Ba₃Ag in #71 by r2SCAN -> R(450 nm) 42 %, R(550 nm) 44 %, R(633 nm) 48 %, R(650 nm) 48 %
Ti6SiAs2 in P-62m by r2SCAN -> R(450 nm) 43 %, R(550 nm) 48 %, R(633 nm) 64 %, R(650 nm) 63 %
ordered ScIn₀.₅Ga₀.₅ in #123 by r2SCAN -> R(450 nm) 51 %, R(550 nm) 50 %, R(633 nm) 48 %, R(650 nm) 47 %
La₂Fe₂I in #194 by r2SCAN+rVV10 -> R(450 nm) 44 %, R(550 nm) 49 %, R(633 nm) 50 %, R(650 nm) 50 %
Ba₅Cu₂In in #140 by r2SCAN -> R(450 nm) 43 %, R(550 nm) 57 %, R(633 nm) 56 %, R(650 nm) 56 %
Pa₄OsRh₃ in #25 by r2SCAN -> R(450 nm) 51 %, R(550 nm) 52 %, R(633 nm) 54 %, R(650 nm) 54 %
La₄GaSbN in #63 by r2SCAN+rVV10 -> R(450 nm) 37 %, R(550 nm) 40 %, R(633 nm) 42 %, R(650 nm) 43 %
Ba₂Cu₃Al₅ in #72 by r2SCAN -> R(450 nm) 51 %, R(550 nm) 51 %, R(633 nm) 58 %, R(650 nm) 59 %
Y₂ScAgN in #123 by r2SCAN -> R(450 nm) 38 %, R(550 nm) 43 %, R(633 nm) 34 %, R(650 nm) 33 %
ordered Ta₀.₂Nb₀.₈Rh in #123 by r2SCAN -> R(450 nm) 61 %, R(550 nm) 64 %, R(633 nm) 60 %, R(650 nm) 59 %
Sn3Te in P4/mmm by r2SCAN+rVV10 -> R(450 nm) 80 %, R(550 nm) 79 %, R(633 nm) 78 %, R(650 nm) 76 %
Ti₂RhGa in #216 by r2SCAN -> R(450 nm) 56 %, R(550 nm) 58 %, R(633 nm) 56 %, R(650 nm) 55 %
Ni₅Ir₄Si₄ in #87 by r2SCAN -> R(450 nm) 51 %, R(550 nm) 55 %, R(633 nm) 59 %, R(650 nm) 59 %
BaMg₂IrIn in #123 by r2SCAN -> R(450 nm) 48 %, R(550 nm) 44 %, R(633 nm) 39 %, R(650 nm) 39 %
HfMoCo₄ in #216 by r2SCAN -> R(450 nm) 59 %, R(550 nm) 58 %, R(633 nm) 61 %, R(650 nm) 61 %
HfTiMnRh in #216 by r2SCAN -> R(450 nm) 61 %, R(550 nm) 57 %, R(633 nm) 57 %, R(650 nm) 57 %
Ca₂ScHfP₄ in #10 by r2SCAN -> R(450 nm) 32 %, R(550 nm) 36 %, R(633 nm) 37 %, R(650 nm) 37 %
SrNi4As3 in P4/mmm by r2SCAN -> R(450 nm) 36 %, R(550 nm) 49 %, R(633 nm) 60 %, R(650 nm) 62 %
Sc8GeP3Te4 in R-3m by r2SCAN -> R(450 nm) 33 %, R(550 nm) 34 %, R(633 nm) 38 %, R(650 nm) 38 %
Mg₃Ga₄Al in #51 by r2SCAN -> R(450 nm) 83 %, R(550 nm) 81 %, R(633 nm) 84 %, R(650 nm) 84 %
ScRh₃P₂ in #12 by r2SCAN -> R(450 nm) 47 %, R(550 nm) 51 %, R(633 nm) 52 %, R(650 nm) 52 %
Ni₂PtCu in #139 by r2SCAN -> R(450 nm) 62 %, R(550 nm) 66 %, R(633 nm) 69 %, R(650 nm) 70 %
La₄GaAsSe₂ in #10 by r2SCAN+rVV10 -> R(450 nm) 29 %, R(550 nm) 28 %, R(633 nm) 27 %, R(650 nm) 29 %
TaVCr₄ in #216 by r2SCAN -> R(450 nm) 61 %, R(550 nm) 68 %, R(633 nm) 66 %, R(650 nm) 67 %
Mn₃Co₂ in #166 by r2SCAN -> R(450 nm) 56 %, R(550 nm) 55 %, R(633 nm) 56 %, R(650 nm) 57 %
Ir₆Zn₅Ge in #65 by r2SCAN -> R(450 nm) 46 %, R(550 nm) 43 %, R(633 nm) 40 %, R(650 nm) 40 %
Cu₃TiTe₄ in #215 by r2SCAN+rVV10 -> R(450 nm) 33 %, R(550 nm) 42 %, R(633 nm) 39 %, R(650 nm) 37 %
BaPt₂Sn in #59 by r2SCAN -> R(450 nm) 39 %, R(550 nm) 56 %, R(633 nm) 59 %, R(650 nm) 59 %
SrRuGa in #129 by r2SCAN -> R(450 nm) 44 %, R(550 nm) 42 %, R(633 nm) 44 %, R(650 nm) 44 %
LaAc₂ThBi₄ in #10 by r2SCAN+rVV10 -> R(450 nm) 41 %, R(550 nm) 38 %, R(633 nm) 38 %, R(650 nm) 38 %
ScOs₂ in #194 by r2SCAN -> R(450 nm) 57 %, R(550 nm) 61 %, R(633 nm) 64 %, R(650 nm) 63 %
TbRuAsO in #129 by r2SCAN -> R(450 nm) 40 %, R(550 nm) 48 %, R(633 nm) 44 %, R(650 nm) 43 %